Computed values

According to DFT (PBEsol), CNTi2 in P4/mmm has a calculated density of 5.282 g/cm³, an average distance from each atom to its closest neighbor of 2.123 Å, an a of 3.002 Å, a c lattice constant of 4.247 Å and an average nearest-neighbor distance at the 6-coordinate Ti site of 2.123 Å.